Calculated properties

CuAu3(100)/beryllium oxide (10-10) interface by r2SCAN+rVV10 (remark: this method failed a lab check: work of separation) => interface separation energy 0.925 J/m²
single-layer zirconium disulfide contacted by zinc(0001) by r2SCAN+rVV10 with HSE06 band edges (remark: this method failed a lab check: a barrier's change between two contacts, against spectra) => Schottky barrier Φ_n 0.317 eV, Schottky barrier Φ_p 1.67 eV
barium telluride (100)/terbium nitride (100) heterointerface by r2SCAN+rVV10 with HSE06 band edges (remark: 4f levels left out) => valence band lineup (BaTe measured from TbN) -0.672 eV, conduction band lineup (BaTe measured from TbN) 0.643 eV
Fm-3m SrSe(100) on I4/mmm Ba2HfS4(001) by r2SCAN+rVV10 with HSE06 band edges => valence band lineup (SrSe measured from Ba2HfS4) 0.155 eV, conduction band lineup (SrSe measured from Ba2HfS4) 1.47 eV